Computed values

Calculations on the W-W contact between bcc (110) faces with interfacial N at 3.5 at/nm² (stack given from the bottom upwards, close-packed rows aligned) with LAK + Landauer transport (remark: the same calculation in r2SCAN missed its lab check on sharp joins of pure metals; an idealized interface) yield a resistance–area product (RA) of 0.780 fΩ m², a mean electron reflection probability of 35.2 % and a Landauer conductance per unit area of 0.4513 ×10¹⁵ S/m².

Calculations on a C atom (bonded to 3 H and N; one of 8 alike) of intact adsorbed Zr(NMe2)4 on Ru(0001)-(2×2) with 0.25 ML of O in hcp sites (surface coverage 0.99 nm⁻²) with PBEsol ΔSCF on r2SCAN+rVV10 geometries (remark: its lab check passed, but had no case like this) yield a C 1s binding energy (referenced to the Fermi level, calibrated to one measured line) of 284.60 eV.

With HSE06-D3(BJ)//r2SCAN+rVV10, we obtain for the reaction O-[C3H9Si]* + Si2Cl6 → O-Si(SiCl3)Cl2* + [C3H9Si]Cl at a full inhibitor layer of (dimethylamino)trimethylsilane (bound by SiMe3(NMe2) + H* → SiC3H9* + C2H7N; 2.8 per nm²) on amorphous SiO2 with 4.1 OH per nm² (1.45 nm² cell) (remark: not checked against measurements; one patch of a glass that a learned potential made; the slab has a lower form) a reaction energy from the separated reactants to the adsorbed products of -0.30 eV and a reaction energy from the separated reactants to the separated products of -0.03 eV.

Calculations on the Ga–Tl pair (neutral atoms, isolated) (lowest-energy state found, with respect to the isolated atoms) with scalar-relativistic PBE0 (remark: not checked against measurements; lacks spin-orbit coupling, which matters here) yield a V(r = 1.8 Å) of 5.248 eV, a V(r = 2 Å) of 1.395 eV, a V(r = 2.2 Å) of -0.274 eV and a V(r = 2.4 Å) of -0.931 eV.

With LDA, we obtain for orthorhombic samarium orthoaluminate an ε(0) (at 0 K) of 18.5.

With HSE06, we obtain for oxygen vacancy near the a-Al2O3/a-InGaZnO4 interface (a-Al2O3 side, 2.0 Å from interface 2, site with 2 Al nearest neighbors) (remark: one site in one model; one charge is only metastable; this method missed its lab check; includes rebonding) a Franck–Condon (vertical) transition level from charge 0 to +1, above E_v of a-InGaZnO4 of 1.29 eV, an energy gained by relaxing the defect in charge state +1 from the geometry of charge state 0 of 1.59 eV and a mass-weighted distortion ΔQ (+1/0) of 4.2 amu^½ Å.

With ωB97X-D3(BJ), we obtain for the transition state of the gas-phase ligand exchange Rh(CH2CHCHCH2)Cp + Al(CH3)3 → Rh(CH2CHCHCH2)(CH3) + Al(CH3)2Cp (step 1 of the 2-step singlet mechanism) an absolute value of the imaginary frequency of 122 1/cm and a sum of Hirshfeld charges on the atoms of the first reactant of 0.27 e.

Calculations on the gas-phase reaction Ti(NHMe)4 → Ti(NHMe)3 + NHMe with ωB97M(2)//PBE0-D3(BJ) (remark: not checked against measurements) yield a BDE_298 of 346.7 kJ/mol.

Calculations on gaseous Si(iPr)F (name: fluoro(isopropyl)silicon) with ωB97M-V//ωB97X-D3(BJ) (remark: not checked against measurements) yield an AEA of 0.42 eV.

With rev-vdW-DF2, we obtain for an adlayer of hfac on Ir(111) (1.61 nm² cell, hfac: hexafluoroacetylacetonate) (remark: not checked against measurements) a mean formation energy per adsorbate at 0.6 per nm², referenced to H2O(g), CH4(g), HF(g) and H2(g) of 8.55 eV, a mean formation energy per adsorbate at 1.9 per nm², referenced to H2O(g), CH4(g), HF(g) and H2(g) of 8.47 eV, a mean formation energy per adsorbate at 2.5 per nm², referenced to H2O(g), CH4(g), HF(g) and H2(g) of 8.59 eV and a mean formation energy per adsorbate at 3.1 per nm², referenced to H2O(g), CH4(g), HF(g) and H2(g) of 8.93 eV.

With HISS, we obtain for a Ta interstitial in baddeleyite-type hafnium dioxide (spin state with total moment 1 μB for defect charge +4 and 0 μB for defect charge +3) (remark: the spin is unsure; an unsure charge correction; such values missed their lab check) a reorganization energy in charge state +4, from the optimized geometry of charge state +3 of 0.84 eV, a Huang–Rhys factor in charge state +4, starting from the geometry of charge state +3 of 18, a ħΩ (charge +4, +4/+3 configuration coordinate) of 38 meV, a reorganization energy in charge state +3, from the optimized geometry of charge state +4 of 0.82 eV, a Huang–Rhys factor in charge state +3, starting from the geometry of charge state +4 of 18 and a ħΩ (charge +3, +4/+3 configuration coordinate) of 37 meV.

With r2SCAN-D4//ωB97X-D3(BJ), we obtain for the removal of one hydrogen atom from an isolated (CH2SiH3)2 molecule to leave SiH3CH2CH2SiH2 (parent molecule: 1,4-disilabutane) (remark: not checked against measurements) a dissociation energy at 0 K of 3.72 eV.

Calculations on the gas-phase DEA channel BH2(NH2) + e⁻ → BH2⁻ + NH2 with r2SCAN-D4//ωB97X-D3(BJ) (remark: not checked against measurements; a ground state's spin is unsure) yield a thermochemical threshold at 0 K of 5.29 eV.

Calculations on CpH adsorbed on Ni/Si-terminated NiSi(010) (axes b < a < c) with RPBE//rev-vdW-DF2 (remark: the same calculation in rev-vdW-DF2 missed its lab check on binding energies) yield a harmonic Gibbs free energy of adsorption at 10 Pa and 200 °C of 0.41 eV, a harmonic Gibbs free energy of adsorption at 10 Pa and 300 °C of 0.70 eV and a harmonic Gibbs free energy of adsorption at 10 Pa and 400 °C of 0.99 eV.

With PBE0-D3(BJ)//ωB97X-D3(BJ), we obtain for gaseous c-C5F8 (name: octafluorocyclopentene) (remark: not checked against measurements) a vertical photodetachment energy of the anion of 2.32 eV.

With PW6B95-D3(BJ)//ωB97X-D3(BJ), we obtain for the insertion channel of the gas-phase SiH2 + MoOF4 reaction leading to MoO(SiH2F)F3 (remark: the same calculation in ωB97M-V missed its lab check on transition metals' reaction enthalpies) a ΔH of reaction at 298 K of -267.1 kJ/mol.

With LAK on r2SCAN geometries, we obtain for an O atom (bonded to 1 In, 1 Ga and 1 Zn; 3.71 Å from the defect) at an O vacancy (charge 0; the missing O was bonded to 1 In, 1 Ga and 1 Zn; nearest metals Zn at 1.7 Å, Ga at 1.7 Å, In at 2.5 Å, Ga at 2.6 Å and In at 2.9 Å) in amorphous InGaZnO4 (remark: such values missed their lab check; a learned potential made the glass; includes a lasting rearrangement of the glass) a ¹⁷O NMR quadrupolar coupling parameter C_Q of 5.01 MHz.

Calculations on a single Sr atom on freestanding graphene with a four-atom vacancy (one C atom and its three neighbours missing) with HSE06+rVV10 on r2SCAN+rVV10 geometries (remark: the same calculation in r2SCAN+rVV10 missed its lab check) yield an E_ads at the most favorable site, referenced to the isolated atom, positive for binding of 4.27 eV, an E_TS (through-sheet penetration, free atom = 0) of -2.13 eV, an energy of the most strongly bound site measured from the adatom state on the pristine sheet of -3.26 eV and a relative energy of the pass-through transition state (zero: adatom on pristine sheet) of -1.12 eV.

With r2SCAN, we obtain for Mn at the Σ3 (112)[1-10] symmetric tilt grain boundary in bcc Mo (one solute atom per 0.73 nm²) (remark: only its sign was checked against measurements) a change in ideal work of separation per segregant atom, Rice-Wang thermodynamic model, segregant at its most favourable site on either fracture surface (negative if embrittling) of -0.62 eV and a change in work of separation per unit area (solute at its most stable site on either fracture surface) of -0.14 J m⁻².

With r2SCAN-D4//ωB97X-D3(BJ), we obtain for the gas-phase dissociation In(tBu)3 → In(tBu)2 + tBu (remark: not checked against measurements) a dissociation energy at 0 K of 1.68 eV.

With optB88-vdW//rev-vdW-DF2, we obtain for the reaction Rh(PF3)4* → Rh(PF3)3* + PF3* on Al/Rh-terminated RhAl(110) (remark: the same calculation in rev-vdW-DF2 missed its lab check; the saddle has no imaginary mode on a rigid slab) a barrier height from the adsorbed reactant to the transition state of 0.01 eV.

Calculations on the gas-phase electron-impact dissociative ionization SiFI + e⁻ → F⁺ + SiI + 2e⁻ with r2SCAN-D4//ωB97X-D3(BJ) (remark: not checked against measurements) yield a thermochemical threshold at 0 K of 23.57 eV.

Calculations on the gas-phase dissociative electron attachment e⁻ + SiCl3(NEt2) → SiCl3 + NEt2⁻ with B2GP-PLYP-D3(BJ)//ωB97X-D3(BJ) (remark: not checked against measurements) yield a thermochemical threshold at 0 K of 3.51 eV.

With PBEsol (partly with r2SCAN force constants) + T-matrix and Boltzmann transport, we obtain for O-site C in corundum-type gallia (q = +4, C relaxed off-site to a vacancy–interstitial-like geometry, no electron–phonon scattering, isotropic average) (remark: the same calculation in r2SCAN missed its lab check on dopants that give free carriers; the defect's scattering is probably a little low) a lattice thermal conductivity κ_L (300 K, 1e17 defects/cm³) of 15.2 W/m·K, a 300 K lattice thermal conductivity at a defect density of 1E18 cm-3 of 15.1 W/m·K, a lattice thermal conductivity at 300 K for a defect concentration of 1 × 10¹⁹ cm⁻³ of 13.8 W/m·K, a lattice thermal conductivity κ_L (300 K, 1e20 defects/cm³) of 9.10 W/m·K and a κ_L at 300 K with 1 × 10²¹ defects/cm³ of 4.08 W/m·K.